tungsten molybdenum oxide (W$_{2}$MoO$_{9}$) (No. 65), +0.8% biaxial strain in the (001) plane; PBEsol; E(ε) − E(0) 2.415 meV per atom; average in-plane stress (σ$_{xx}$ + σ$_{yy}$)/2 (tensile > 0) 3.585 GPa
hafnium titanium vanadium oxide (HfTi$_{2}$VO$_{8}$) (No. 3), -0.8% biaxial strain in the (010) plane; MACE-MPA-0 (machine-learned potential); E(ε) − E(0) 1.417 meV per atom; average in-plane stress (σ$_{xx}$ + σ$_{yy}$)/2 (tensile > 0) -2.607 GPa
potassium magnesium phosphide (KMgP) (No. 129), -4.5% biaxial strain in the (110) plane, other dimensions held; PBEsol; E(ε) − E(0) 29.92 meV per atom; average in-plane stress (σ$_{xx}$ + σ$_{yy}$)/2 (tensile > 0) -4.886 GPa
delafossite ScCuO2 (R-3m), +1.5% shear strain between [11-20] and [1-100]; CHGNet 0.3.0 (machine-learned potential); E(ε) − E(0) 0.377 meV per atom; stress in shear 0.610 GPa
Ga$_{3}$Al$_{4}$P$_{2}$As$_{5}$ (No. 8), -1% biaxial strain in the (010) plane; PET-OMat-S (machine-learned potential); E(ε) − E(0) 2.183 meV per atom; average in-plane stress (σ$_{xx}$ + σ$_{yy}$)/2 (tensile > 0) -1.510 GPa
Ge$_{3}$As$_{4}$ (No. 220), +1.6% biaxial strain in the (001) plane, other dimensions held; r²SCAN; E(ε) − E(0) 3.939 meV per atom; average in-plane stress (σ$_{xx}$ + σ$_{yy}$)/2 (tensile > 0) 1.687 GPa
scandium indium aluminum oxide (ScIn$_{2}$AlO$_{6}$) (No. 8), -0.5% uniaxial strain along [100]; MACE-MPA-0 (machine-learned potential); E(ε) − E(0) 0.117 meV per atom; uniaxial normal stress (compression negative) -0.580 GPa
HfNI, freestanding sheet, +1% biaxial strain in its plane; optB88-vdW; E(ε) − E(0) 2.705 meV per atom; mean in-plane 2D stress (positive = tensile) 2.272 N/m
argutite (GeO$_{2}$), -0.75% uniaxial strain along [001]; LDA; E(ε) − E(0) 0.717 meV per atom; uniaxial normal stress (compression negative) -3.397 GPa
Pt$_{3}$Zn$_{3}$Sn$_{2}$ intermetallic (No. 25), +2% biaxial strain in the (010) plane, other dimensions held; PET-MAD-S 1.6 (machine-learned potential); E(ε) − E(0) 10.16 meV per atom; average in-plane stress (σ$_{xx}$ + σ$_{yy}$)/2 (tensile > 0) 4.458 GPa
tin germanide (SnGe$_{5}$) (No. 44), +2.4% biaxial strain in the (100) plane, other dimensions held; GFN1-xTB (tight binding); E(ε) − E(0) 13.99 meV per atom; average in-plane stress (σ$_{xx}$ + σ$_{yy}$)/2 (tensile > 0) 3.450 GPa
In$_{6}$P$_{5}$As (No. 8), +1% uniaxial strain along [001]; GFN1-xTB (tight binding); E(ε) − E(0) 0.544 meV per atom; uniaxial normal stress (compression negative) 0.662 GPa